At the vdW-DF2 level, CoSiTi (#11) (remark: doubtful: it includes the strain energy of another functional's geometry) shows a formation enthalpy of -0.50 eV/atom. According to PET-MAD-S 1.6 (machine-learned potential), Hf3In4 (#127) has a formation enthalpy of -0.13 eV/atom.